Calculated properties

MACE-MPA-0 (machine-learned potential) predicts that Ru2SnHfBa4O12 (R-3m) has a bulk modulus B of 98 GPa.

SevenNet-l3i5 (machine-learned potential) gives Zr2PdAl2 (P4/mbm) (remark: doubtful: the cell is unstable against strain in DFT) a bulk modulus B of 106 GPa.

DFT-PBEsol predicts that Cu3KRb2AsP (R3m) has a bulk modulus B of 25 GPa.

rVV10 gives NbSeSI2 (P-1) a bulk modulus B of 24 GPa.

DFT-r2SCAN gives Co2PdIrSi2 (P4mm) a bulk modulus B of 221 GPa.

DFT-r2SCAN gives Al2AgLiSe4 (I-4) a bulk modulus B of 49 GPa.

DFT-PBEsol gives Zn2SeTe (Cm) a bulk modulus B of 57 GPa.

PET-OMat-S (machine-learned potential) predicts that Ca4MoW2SeO16 (P2) has a bulk modulus B of 74 GPa.

PET-MAD-S 1.6+D3(BJ) (machine-learned potential) gives chalcopyrite GaCuSe2 a bulk modulus B of 67 GPa. When it is measured, the bulk modulus is 71 GPa (chalcopyrite).

SevenNet-l3i5 (machine-learned potential) gives Cu2Co5 (R-3m) a bulk modulus B of 205 GPa.

SevenNet-l3i5 (machine-learned potential) predicts that NbGaO4 (I4_1md) has a bulk modulus B of 193 GPa.

PET-OMat-S+D3(BJ) (machine-learned potential) predicts that BiSb5Se4S2Te3 (P1) has a bulk modulus B of 34 GPa.